Relaxed structures from a DFT study of Al(N(CH3)2)3 adsorbed on Al-terminated θ-CuAl2(001) precovered with 2.2 dmap per nm²

They can include metastable forms and reference structures, such as a clean host or a free molecule. Learned potentials proposed many of the starting structures, and made any amorphous part.

A slab (Al81C26Cu30H66N7O4), relaxed in rev-vdW-DF2 with the first 60 atoms held:
214
Lattice="13.5152 0 0 0 13.5152 0 0 0 30" pbc="T T F"
Al 2.275 0.068 6
Al 5.474 0.428 6
Al 13.447 2.275 6
Al 3.131 2.635 6
Al 7.681 2.771 6
Al 10.88 3.131 6
Al 5.338 4.978 6
Al 8.537 5.338 6
Al 13.087 5.474 6
Al 2.771 5.834 6
Al 10.744 7.681 6
Al 0.428 8.041 6
Al 4.978 8.177 6
Al 8.177 8.537 6
Al 2.635 10.384 6
Al 5.834 10.744 6
Al 10.384 10.88 6
Al 0.068 11.24 6
Al 8.041 13.087 6
Al 11.24 13.447 6
Cu 0 0 7.218
Cu 9.461 1.352 7.218
Cu 5.406 2.703 7.218
Cu 1.352 4.055 7.218
Cu 10.812 5.406 7.218
Cu 6.758 6.758 7.218
Cu 2.703 8.109 7.218
Cu 12.164 9.461 7.218
Cu 8.109 10.812 7.218
Cu 4.055 12.164 7.218
Al 3.987 0.924 8.435
Al 7.186 1.284 8.435
Al 11.736 1.419 8.435
Al 1.419 1.779 8.435
Al 9.393 3.627 8.435
Al 12.591 3.987 8.435
Al 3.627 4.122 8.435
Al 6.826 4.482 8.435
Al 1.284 6.33 8.435
Al 4.482 6.69 8.435
Al 9.033 6.826 8.435
Al 12.232 7.186 8.435
Al 6.69 9.033 8.435
Al 9.889 9.393 8.435
Al 0.924 9.529 8.435
Al 4.122 9.889 8.435
Al 12.096 11.736 8.435
Al 1.779 12.096 8.435
Al 6.33 12.232 8.435
Al 9.529 12.591 8.435
Cu 0 0 9.653
Cu 9.461 1.352 9.653
Cu 5.406 2.703 9.653
Cu 1.352 4.055 9.653
Cu 10.812 5.406 9.653
Cu 6.758 6.758 9.653
Cu 2.703 8.109 9.653
Cu 12.164 9.461 9.653
Cu 8.109 10.812 9.653
Cu 4.055 12.164 9.653
Al 5.288 4.989 10.687
Al 13.132 5.538 10.707
Al 10.394 10.916 10.715
Al 11.223 13.422 10.743
Al 2.293 0.086 10.752
Al 3.132 2.579 10.763
Al 7.646 2.76 10.841
Al 10.935 3.118 10.807
Al 8.511 5.292 10.781
Al 2.797 5.821 10.764
Al 10.761 7.702 10.839
Al 0.464 8.097 10.825
Al 5 8.192 10.768
Al 8.241 8.537 10.798
Al 2.587 10.385 10.779
Al 5.823 10.741 10.771
Al 0.077 11.21 10.801
Al 7.976 13.104 10.786
Al 5.439 0.403 10.87
Al 13.454 2.253 10.851
Cu 9.438 1.382 12.127
Cu 5.386 2.614 12.106
Cu 1.367 3.955 12.1
Cu 6.835 6.758 12.125
Cu 2.696 8.078 12.126
Cu 8.089 10.827 12.107
Cu 13.507 13.503 12.137
Cu 10.762 5.383 12.18
Cu 12.26 9.425 12.19
Cu 4.037 12.168 12.189
Al 4.188 9.803 12.924
Al 1.709 11.938 12.887
Al 7.152 1.024 13.018
Al 11.695 1.37 13.015
Al 1.673 1.631 12.985
Al 9.2 3.654 12.954
Al 3.643 4.135 12.996
Al 12.637 4.06 13.008
Al 6.506 4.536 13.024
Al 4.512 6.617 13.012
Al 9.126 6.997 12.989
Al 12.422 7.042 12.953
Al 6.639 9.009 13
Al 11.972 11.761 12.988
Al 1.377 6.172 13.051
Al 9.981 9.662 13.068
Al 9.527 12.62 13.057
Al 6.188 11.791 13.322
Al 4.128 0.869 13.379
Al 0.896 8.961 13.545
O 12.152 2.729 14.286
O 7.804 4.02 14.264
O 1.245 10.73 14.265
O 9.604 8.333 14.382
H 8.454 5.742 15.197
H 11.512 8.521 15.173
H 0.301 2.029 15.322
H 5.56 2.824 15.307
N 6.231 11.8 15.338
Al 6.369 0.243 15.425
N 4.559 0.968 15.41
H 10.709 6.133 15.401
H 8.358 11.76 15.449
H 3.791 2.96 15.472
C 8.07 4.747 15.489
C 10.496 8.275 15.545
H 3.249 9.237 15.501
H 4.19 11.297 15.496
H 0.799 13.1 15.51
C 12.812 2.447 15.551
H 5.924 5.137 15.617
H 3.076 7.478 15.577
H 7.561 10.174 15.588
H 11.803 0.534 15.731
H 10.038 3.875 15.703
H 13.49 4.5 15.655
N 1.255 8.528 15.732
C 1.24 10.983 15.684
H 12.892 12.063 15.735
C 4.683 2.386 15.797
H 7.316 7.489 15.788
H 3.188 12.915 15.778
H 1.058 6.439 15.872
H 10.053 10.324 15.937
C 7.482 11.239 15.871
H 2.537 1.022 16.032
C 2.705 8.424 15.996
H 5.309 10.027 16.034
H 2.286 11.131 16.007
C 5.131 11.117 16.031
C 0.425 12.21 16.037
H 13.058 7.342 16.079
C 3.433 0.392 16.165
H 9.152 0.505 16.182
C 10.501 6.898 16.167
C 11.987 1.442 16.33
C 12.966 3.767 16.313
C 9.099 3.963 16.272
C 6.788 4.945 16.301
C 0.611 7.34 16.311
H 5.62 7.425 16.326
H 13.107 9.694 16.254
H 8.699 2.955 16.45
C 0.688 9.739 16.358
H 11.959 4.168 16.501
C 10.066 9.384 16.513
H 11.015 1.878 16.599
H 1.915 3.024 16.644
H 9.543 6.682 16.661
C 6.676 7.329 16.669
H 6.577 4.013 16.845
H 4.786 2.496 16.892
H 11.294 6.831 16.926
H 9.028 9.187 16.852
N 7.216 0.691 16.995
H 7.516 11.328 16.973
H 2.898 8.453 17.087
H 5.036 11.462 17.08
H 0.464 12.399 17.122
H 3.651 0.316 17.247
C 8.642 0.526 17.161
H 9.306 4.446 17.239
H 11.32 11.585 17.161
H 12.513 1.161 17.254
H 1.947 4.688 17.282
N 6.937 6.027 17.274
H 0.757 7.329 17.409
H 6.881 8.127 17.399
H 0.916 9.759 17.443
C 1.577 3.655 17.476
N 0.13 3.581 17.591
N 10.976 9.562 17.652
H 8.904 13.102 17.698
H 9.086 1.351 17.758
C 11.077 10.967 18.035
H 5.474 0.864 18.184
H 4.991 5.821 18.158
C 6.565 0.775 18.285
H 2.05 3.29 18.401
C 6.073 5.825 18.429
H 13.318 5.513 18.487
H 10.131 11.355 18.476
H 10.509 7.717 18.592
C 13.133 4.427 18.654
H 12.049 4.277 18.763
C 10.585 8.784 18.824
H 11.873 11.092 18.786
H 6.917 1.655 18.868
H 6.311 4.867 18.913
H 6.766 13.396 18.921
H 6.237 6.633 19.158
H 9.6 9.116 19.228
H 0.099 4.151 19.605
H 11.338 8.912 19.616

A slab (Al81C26Cu30H66N7O4), relaxed in rev-vdW-DF2 with the first 60 atoms held:
214
Lattice="13.5152 0 0 0 13.5152 0 0 0 30" pbc="T T F"
Al 2.275 0.068 6
Al 5.474 0.428 6
Al 13.447 2.275 6
Al 3.131 2.635 6
Al 7.681 2.771 6
Al 10.88 3.131 6
Al 5.338 4.978 6
Al 8.537 5.338 6
Al 13.087 5.474 6
Al 2.771 5.834 6
Al 10.744 7.681 6
Al 0.428 8.041 6
Al 4.978 8.177 6
Al 8.177 8.537 6
Al 2.635 10.384 6
Al 5.834 10.744 6
Al 10.384 10.88 6
Al 0.068 11.24 6
Al 8.041 13.087 6
Al 11.24 13.447 6
Cu 0 0 7.218
Cu 9.461 1.352 7.218
Cu 5.406 2.703 7.218
Cu 1.352 4.055 7.218
Cu 10.812 5.406 7.218
Cu 6.758 6.758 7.218
Cu 2.703 8.109 7.218
Cu 12.164 9.461 7.218
Cu 8.109 10.812 7.218
Cu 4.055 12.164 7.218
Al 3.987 0.924 8.435
Al 7.186 1.284 8.435
Al 11.736 1.419 8.435
Al 1.419 1.779 8.435
Al 9.393 3.627 8.435
Al 12.591 3.987 8.435
Al 3.627 4.122 8.435
Al 6.826 4.482 8.435
Al 1.284 6.33 8.435
Al 4.482 6.69 8.435
Al 9.033 6.826 8.435
Al 12.232 7.186 8.435
Al 6.69 9.033 8.435
Al 9.889 9.393 8.435
Al 0.924 9.529 8.435
Al 4.122 9.889 8.435
Al 12.096 11.736 8.435
Al 1.779 12.096 8.435
Al 6.33 12.232 8.435
Al 9.529 12.591 8.435
Cu 0 0 9.653
Cu 9.461 1.352 9.653
Cu 5.406 2.703 9.653
Cu 1.352 4.055 9.653
Cu 10.812 5.406 9.653
Cu 6.758 6.758 9.653
Cu 2.703 8.109 9.653
Cu 12.164 9.461 9.653
Cu 8.109 10.812 9.653
Cu 4.055 12.164 9.653
Al 5.288 4.988 10.688
Al 13.132 5.539 10.706
Al 10.395 10.916 10.715
Al 11.224 13.422 10.743
Al 2.294 0.086 10.751
Al 3.133 2.58 10.763
Al 7.646 2.76 10.84
Al 10.936 3.118 10.806
Al 8.511 5.292 10.781
Al 2.797 5.821 10.765
Al 10.761 7.702 10.839
Al 0.464 8.096 10.825
Al 4.999 8.19 10.769
Al 8.242 8.536 10.798
Al 2.587 10.385 10.779
Al 5.823 10.739 10.77
Al 0.077 11.211 10.801
Al 7.976 13.103 10.784
Al 5.439 0.403 10.869
Al 13.455 2.253 10.852
Cu 9.439 1.38 12.126
Cu 5.387 2.612 12.106
Cu 1.368 3.955 12.1
Cu 6.835 6.756 12.126
Cu 2.696 8.077 12.127
Cu 8.09 10.825 12.106
Cu 13.508 13.504 12.138
Cu 10.762 5.383 12.179
Cu 12.261 9.425 12.19
Cu 4.038 12.167 12.188
Al 4.188 9.801 12.924
Al 1.711 11.941 12.886
Al 7.154 1.019 13.015
Al 11.696 1.371 13.016
Al 1.678 1.63 12.985
Al 9.201 3.652 12.951
Al 3.644 4.132 12.998
Al 12.637 4.061 13.007
Al 6.505 4.535 13.026
Al 4.512 6.616 13.014
Al 9.126 6.998 12.99
Al 12.421 7.042 12.952
Al 6.639 9.007 12.999
Al 11.973 11.762 12.988
Al 1.376 6.173 13.051
Al 9.983 9.664 13.07
Al 9.527 12.619 13.057
Al 6.189 11.787 13.32
Al 4.134 0.866 13.383
Al 0.895 8.964 13.543
O 12.153 2.731 14.286
O 7.806 4.015 14.263
O 1.248 10.733 14.264
O 9.604 8.335 14.383
H 8.459 5.736 15.195
H 11.511 8.522 15.178
H 0.308 2.032 15.313
H 5.599 2.808 15.309
N 6.231 11.791 15.335
Al 6.38 0.231 15.422
N 4.574 0.964 15.413
H 10.727 6.133 15.405
H 8.358 11.738 15.446
C 12.82 2.45 15.547
H 3.833 2.967 15.472
C 8.079 4.74 15.487
C 10.495 8.274 15.548
H 3.241 9.236 15.502
H 4.188 11.3 15.492
H 0.81 13.106 15.507
H 13.484 4.509 15.642
H 5.932 5.125 15.633
H 3.065 7.479 15.584
H 7.551 10.157 15.586
H 11.814 0.537 15.737
H 10.05 3.872 15.689
N 1.245 8.532 15.731
C 1.239 10.987 15.683
H 12.896 12.078 15.728
C 4.715 2.381 15.799
H 7.299 7.482 15.782
H 3.193 12.923 15.793
H 1.044 6.444 15.87
C 7.48 11.223 15.868
H 2.554 1.036 16.046
C 2.694 8.427 15.999
H 5.298 10.022 16.028
H 10.078 10.328 15.965
H 2.284 11.129 16.01
C 5.127 11.113 16.027
C 0.43 12.218 16.033
H 13.046 7.349 16.078
C 3.447 0.4 16.175
H 9.17 0.498 16.156
C 10.502 6.896 16.168
H 13.098 9.703 16.237
C 12.001 1.446 16.333
C 12.982 3.769 16.31
C 9.114 3.956 16.263
C 6.802 4.936 16.309
C 0.599 7.346 16.31
H 8.717 2.947 16.44
H 5.613 7.406 16.351
C 0.678 9.745 16.353
H 11.977 4.162 16.526
C 10.063 9.376 16.523
H 11.031 1.882 16.606
H 1.946 3.079 16.556
H 9.538 6.672 16.647
C 6.676 7.319 16.674
H 9.015 9.191 16.835
H 4.819 2.491 16.894
H 6.598 4.005 16.858
H 11.282 6.838 16.94
N 7.24 0.675 16.986
H 7.515 11.311 16.97
C 8.668 0.508 17.139
H 2.885 8.459 17.09
H 5.034 11.457 17.077
H 0.467 12.407 17.119
H 9.325 4.436 17.23
H 1.974 4.722 17.247
H 11.412 11.514 17.218
H 3.67 0.325 17.256
H 12.533 1.168 17.254
N 6.958 6.022 17.278
C 1.623 3.678 17.417
H 0.743 7.334 17.408
H 6.888 8.121 17.399
H 0.895 9.763 17.44
N 0.181 3.58 17.568
H 9.115 1.328 17.741
N 10.949 9.51 17.687
H 8.935 13.079 17.664
C 11.11 10.907 18.081
H 5.507 0.842 18.188
H 5.031 5.802 18.2
C 6.599 0.749 18.28
H 2.127 3.291 18.317
H 13.361 5.493 18.501
C 6.118 5.815 18.45
H 10.172 11.343 18.494
H 10.355 7.687 18.598
C 13.198 4.401 18.657
H 12.12 4.232 18.791
C 10.486 8.747 18.843
H 6.957 1.625 18.868
H 6.373 4.859 18.931
H 11.888 10.987 18.856
H 6.802 13.366 18.908
H 6.289 6.626 19.174
H 9.511 9.13 19.226
H 0.193 4.12 19.591
H 11.224 8.825 19.654

A slab (Al81C26Cu30H66N7O4), relaxed in rev-vdW-DF2 with the first 60 atoms held:
214
Lattice="13.5152 0 0 0 13.5152 0 0 0 30" pbc="T T F"
Al 2.275 0.068 6
Al 5.474 0.428 6
Al 13.447 2.275 6
Al 3.131 2.635 6
Al 7.681 2.771 6
Al 10.88 3.131 6
Al 5.338 4.978 6
Al 8.537 5.338 6
Al 13.087 5.474 6
Al 2.771 5.834 6
Al 10.744 7.681 6
Al 0.428 8.041 6
Al 4.978 8.177 6
Al 8.177 8.537 6
Al 2.635 10.384 6
Al 5.834 10.744 6
Al 10.384 10.88 6
Al 0.068 11.24 6
Al 8.041 13.087 6
Al 11.24 13.447 6
Cu 0 0 7.218
Cu 9.461 1.352 7.218
Cu 5.406 2.703 7.218
Cu 1.352 4.055 7.218
Cu 10.812 5.406 7.218
Cu 6.758 6.758 7.218
Cu 2.703 8.109 7.218
Cu 12.164 9.461 7.218
Cu 8.109 10.812 7.218
Cu 4.055 12.164 7.218
Al 3.987 0.924 8.435
Al 7.186 1.284 8.435
Al 11.736 1.419 8.435
Al 1.419 1.779 8.435
Al 9.393 3.627 8.435
Al 12.591 3.987 8.435
Al 3.627 4.122 8.435
Al 6.826 4.482 8.435
Al 1.284 6.33 8.435
Al 4.482 6.69 8.435
Al 9.033 6.826 8.435
Al 12.232 7.186 8.435
Al 6.69 9.033 8.435
Al 9.889 9.393 8.435
Al 0.924 9.529 8.435
Al 4.122 9.889 8.435
Al 12.096 11.736 8.435
Al 1.779 12.096 8.435
Al 6.33 12.232 8.435
Al 9.529 12.591 8.435
Cu 0 0 9.653
Cu 9.461 1.352 9.653
Cu 5.406 2.703 9.653
Cu 1.352 4.055 9.653
Cu 10.812 5.406 9.653
Cu 6.758 6.758 9.653
Cu 2.703 8.109 9.653
Cu 12.164 9.461 9.653
Cu 8.109 10.812 9.653
Cu 4.055 12.164 9.653
Al 5.288 4.988 10.689
Al 13.132 5.539 10.706
Al 10.395 10.916 10.715
Al 11.224 13.422 10.743
Al 2.294 0.086 10.75
Al 3.133 2.58 10.763
Al 7.646 2.76 10.84
Al 10.936 3.118 10.806
Al 8.511 5.292 10.781
Al 2.797 5.821 10.766
Al 10.761 7.702 10.839
Al 0.464 8.096 10.825
Al 4.999 8.19 10.769
Al 8.242 8.536 10.798
Al 2.587 10.385 10.779
Al 5.822 10.739 10.77
Al 0.078 11.211 10.801
Al 7.977 13.103 10.784
Al 5.439 0.403 10.869
Al 13.455 2.253 10.853
Cu 9.44 1.381 12.125
Cu 5.388 2.612 12.106
Cu 1.368 3.955 12.101
Cu 6.835 6.756 12.126
Cu 2.696 8.078 12.127
Cu 8.09 10.825 12.106
Cu 13.508 13.505 12.138
Cu 10.761 5.383 12.179
Cu 12.261 9.425 12.19
Cu 4.038 12.168 12.188
Al 4.188 9.802 12.924
Al 1.712 11.942 12.886
Al 7.154 1.019 13.014
Al 11.696 1.372 13.017
Al 1.68 1.63 12.985
Al 9.2 3.652 12.951
Al 3.644 4.131 12.998
Al 12.637 4.062 13.006
Al 6.505 4.535 13.027
Al 4.511 6.615 13.014
Al 9.126 6.999 12.99
Al 12.421 7.042 12.952
Al 6.638 9.006 12.999
Al 11.973 11.762 12.988
Al 1.375 6.173 13.051
Al 9.983 9.664 13.071
Al 9.527 12.619 13.057
Al 6.189 11.786 13.319
Al 4.136 0.867 13.385
Al 0.895 8.965 13.543
O 12.151 2.733 14.286
O 7.806 4.015 14.263
O 1.248 10.735 14.264
O 9.604 8.336 14.384
H 8.461 5.737 15.194
H 11.511 8.522 15.178
H 0.31 2.037 15.309
H 5.617 2.802 15.31
N 6.232 11.789 15.335
Al 6.385 0.229 15.421
N 4.58 0.965 15.414
H 10.728 6.133 15.406
H 8.359 11.731 15.445
C 12.822 2.453 15.545
H 3.851 2.973 15.47
C 8.081 4.741 15.488
C 10.495 8.275 15.548
H 3.241 9.235 15.502
H 4.188 11.305 15.492
H 0.816 13.109 15.508
H 13.472 4.517 15.636
H 5.934 5.126 15.635
H 3.062 7.478 15.585
H 7.549 10.152 15.586
H 11.82 0.538 15.74
H 10.052 3.872 15.688
N 1.244 8.535 15.731
C 1.241 10.989 15.683
H 12.901 12.084 15.729
C 4.729 2.381 15.799
H 7.3 7.484 15.778
H 3.193 12.93 15.799
H 1.038 6.447 15.87
C 7.48 11.218 15.868
C 2.693 8.427 15.999
H 5.294 10.023 16.028
H 10.081 10.329 15.966
H 2.287 11.13 16.008
C 5.127 11.115 16.027
C 0.435 12.222 16.034
H 9.176 0.495 16.15
H 2.562 1.045 16.053
H 13.042 7.357 16.08
C 3.453 0.406 16.18
C 10.502 6.896 16.168
H 13.099 9.708 16.238
C 12.006 1.448 16.333
C 12.986 3.772 16.309
C 9.116 3.956 16.263
C 6.805 4.939 16.311
C 0.595 7.35 16.311
H 5.615 7.408 16.35
H 8.719 2.947 16.44
C 0.679 9.749 16.354
H 1.957 3.114 16.504
H 11.981 4.158 16.542
C 10.063 9.377 16.523
H 11.035 1.883 16.607
H 9.538 6.672 16.646
C 6.679 7.322 16.672
H 9.015 9.193 16.834
H 4.832 2.491 16.894
H 6.601 4.008 16.862
H 11.281 6.839 16.942
N 7.248 0.671 16.984
H 7.515 11.307 16.97
C 8.676 0.504 17.133
H 2.884 8.459 17.09
H 5.035 11.459 17.077
H 0.472 12.41 17.119
H 9.328 4.437 17.23
H 1.984 4.744 17.224
H 11.422 11.508 17.22
H 3.678 0.331 17.26
H 12.54 1.173 17.254
N 6.962 6.026 17.277
C 1.644 3.694 17.381
H 0.742 7.337 17.408
H 6.891 8.126 17.395
H 0.898 9.767 17.441
N 0.206 3.581 17.555
H 9.124 1.323 17.736
N 10.948 9.507 17.689
H 8.945 13.074 17.657
C 11.116 10.903 18.082
H 5.518 0.839 18.19
H 5.037 5.807 18.203
C 6.61 0.745 18.28
H 2.167 3.295 18.265
H 13.382 5.484 18.506
C 6.125 5.821 18.451
H 10.18 11.343 18.495
H 10.344 7.687 18.599
C 13.233 4.39 18.657
H 12.159 4.208 18.809
C 10.48 8.745 18.844
H 6.97 1.62 18.867
H 6.381 4.867 18.933
H 11.894 10.979 18.859
H 6.813 13.361 18.907
H 6.297 6.633 19.173
H 9.507 9.134 19.226
H 0.246 4.107 19.58
H 11.218 8.82 19.657

A slab (Al81C26Cu30H66N7O4), relaxed in rev-vdW-DF2 with the first 60 atoms held:
214
Lattice="13.5152 0 0 0 13.5152 0 0 0 30" pbc="T T F"
Al 2.275 0.068 6
Al 5.474 0.428 6
Al 13.447 2.275 6
Al 3.131 2.635 6
Al 7.681 2.771 6
Al 10.88 3.131 6
Al 5.338 4.978 6
Al 8.537 5.338 6
Al 13.087 5.474 6
Al 2.771 5.834 6
Al 10.744 7.681 6
Al 0.428 8.041 6
Al 4.978 8.177 6
Al 8.177 8.537 6
Al 2.635 10.384 6
Al 5.834 10.744 6
Al 10.384 10.88 6
Al 0.068 11.24 6
Al 8.041 13.087 6
Al 11.24 13.447 6
Cu 0 0 7.218
Cu 9.461 1.352 7.218
Cu 5.406 2.703 7.218
Cu 1.352 4.055 7.218
Cu 10.812 5.406 7.218
Cu 6.758 6.758 7.218
Cu 2.703 8.109 7.218
Cu 12.164 9.461 7.218
Cu 8.109 10.812 7.218
Cu 4.055 12.164 7.218
Al 3.987 0.924 8.435
Al 7.186 1.284 8.435
Al 11.736 1.419 8.435
Al 1.419 1.779 8.435
Al 9.393 3.627 8.435
Al 12.591 3.987 8.435
Al 3.627 4.122 8.435
Al 6.826 4.482 8.435
Al 1.284 6.33 8.435
Al 4.482 6.69 8.435
Al 9.033 6.826 8.435
Al 12.232 7.186 8.435
Al 6.69 9.033 8.435
Al 9.889 9.393 8.435
Al 0.924 9.529 8.435
Al 4.122 9.889 8.435
Al 12.096 11.736 8.435
Al 1.779 12.096 8.435
Al 6.33 12.232 8.435
Al 9.529 12.591 8.435
Cu 0 0 9.653
Cu 9.461 1.352 9.653
Cu 5.406 2.703 9.653
Cu 1.352 4.055 9.653
Cu 10.812 5.406 9.653
Cu 6.758 6.758 9.653
Cu 2.703 8.109 9.653
Cu 12.164 9.461 9.653
Cu 8.109 10.812 9.653
Cu 4.055 12.164 9.653
Al 8.513 5.27 10.723
Al 5.791 10.7 10.741
Al 10.414 10.944 10.696
Al 5.514 0.43 10.785
Al 13.461 2.252 10.813
Al 3.095 2.578 10.753
Al 7.679 2.709 10.825
Al 10.931 3.099 10.774
Al 5.31 4.986 10.775
Al 13.126 5.486 10.788
Al 2.74 5.839 10.817
Al 10.7 7.729 10.789
Al 0.458 8.025 10.774
Al 4.954 8.184 10.797
Al 8.193 8.567 10.835
Al 2.607 10.404 10.753
Al 8.057 13.107 10.832
Al 11.259 13.444 10.791
Al 2.247 0.025 10.851
Al 0.06 11.25 10.853
Cu 1.355 4.092 12.149
Cu 10.876 5.45 12.119
Cu 6.803 6.828 12.124
Cu 12.233 9.474 12.129
Cu 8.109 10.829 12.125
Cu 4.033 12.213 12.148
Cu 9.452 1.339 12.164
Cu 5.502 2.653 12.157
Cu 2.686 8.03 12.151
Cu 0.012 13.432 12.181
Al 12.464 7.159 12.832
Al 1.066 9.705 12.948
Al 6.357 12.368 12.858
Al 3.837 1.032 12.96
Al 9.403 3.711 12.957
Al 12.556 3.817 13.003
Al 3.705 4.095 12.956
Al 6.898 4.544 13.017
Al 4.548 6.608 13.031
Al 9.089 6.885 12.956
Al 6.452 9.158 12.972
Al 10.016 9.601 13.038
Al 9.808 12.499 12.974
Al 11.739 1.339 13.118
Al 1.344 1.809 13.135
Al 3.965 9.952 13.135
Al 1.847 12.188 13.413
Al 7.412 1.736 13.512
Al 1.798 6.118 13.535
Al 12.293 11.62 13.488
O 6.799 0.041 14.233
O 0.093 6.705 14.229
O 9.536 8.225 14.283
H 7.93 9.171 15.177
O 12.657 11.369 15.209
H 7.878 6.687 15.344
H 11.196 7.029 15.388
H 0.432 0.363 15.548
C 8.818 8.59 15.499
H 11.68 5.331 15.624
C 13.318 6.752 15.64
H 6.257 11.211 15.557
H 8.009 11.556 15.593
H 3.929 12.665 15.635
H 2.94 0.636 15.743
N 7.637 2.088 15.713
N 2.136 5.96 15.742
N 1.854 12.336 15.698
C 6.763 13.315 15.651
H 5.51 2.143 15.835
H 9.718 2.474 15.77
H 6.314 3.717 15.771
H 8.68 3.925 15.752
H 3.989 4.957 15.781
H 3.738 7.326 15.777
H 2.137 8.084 15.822
H 10.052 10.343 15.791
H 11.497 0.24 15.936
H 2.56 3.89 15.85
C 11.882 6.369 15.936
H 5.916 8.22 15.905
H 1.161 10.353 15.94
H 2.94 10.545 15.919
H 5.758 0.079 16.02
H 8.807 0.369 15.966
H 13.497 7.79 15.986
C 7.031 11.865 15.993
H 0.455 4.754 16.051
C 8.355 7.284 16.148
C 3.041 13.116 16.102
C 6.382 2.705 16.195
C 8.784 2.908 16.156
C 2.982 4.842 16.206
C 2.726 7.237 16.198
C 0.634 13.025 16.221
C 7.802 0.721 16.256
C 0.773 5.783 16.291
C 1.995 10.982 16.277
C 12.899 12.14 16.346
H 6.165 5.887 16.352
C 9.719 9.457 16.357
H 9.218 6.733 16.55
H 10.611 8.9 16.674
C 11.707 13.024 16.734
C 6.296 8.39 16.93
H 10.814 12.397 16.873
H 11.671 6.477 17.01
H 6.699 9.403 17.014
H 7.029 11.732 17.087
H 13.07 11.439 17.193
H 3.152 13.109 17.204
H 0.865 13.431 17.226
H 6.37 2.752 17.302
H 8.823 2.94 17.262
H 3.035 4.838 17.312
C 6.672 6.072 17.316
H 2.772 7.271 17.303
N 7.348 7.395 17.267
H 9.175 9.796 17.252
H 7.732 0.729 17.362
H 0.775 5.906 17.392
H 2.015 11.037 17.383
H 7.42 5.285 17.477
H 5.472 8.281 17.648
H 11.9 0.055 17.672
H 5.945 6.066 18.136
H 11.043 5.46 18.899
H 11.999 7.553 18.909
H 11.034 9.038 18.945
H 6.135 10.862 18.947
N 9.905 7.248 19.038
H 8.567 11.576 18.987
H 9.292 5.215 19.055
Al 8.156 7.836 19.202
C 10.126 5.853 19.387
C 11.092 8.02 19.352
N 7.816 9.63 19.435
H 9.787 10.401 19.528
H 7.235 4.885 19.6
H 5.739 9.265 19.643
C 6.462 10.092 19.682
C 8.747 10.714 19.67
N 7.105 6.867 20.367
H 11.293 8.103 20.444
C 6.89 5.439 20.483
H 10.25 5.68 20.48
H 5.815 5.19 20.628
H 6.363 10.562 20.684
H 8.66 11.116 20.703
H 7.427 5.011 21.357
C 6.736 7.49 21.631
H 6.994 8.557 21.642
H 5.648 7.399 21.838
H 7.26 7.014 22.488
